[r2SCAN] trigonal LiLuSTe [P3m1, No. 156], chlorine incorporated on the tellurium sublattice, 1 out of 9: lattice constant a = 4.100 Å, lattice constant c = 6.921 Å, mean distance from the doped site to its 6 nearest neighbours = 2.892 Å, change in volume per atom = -1.548 %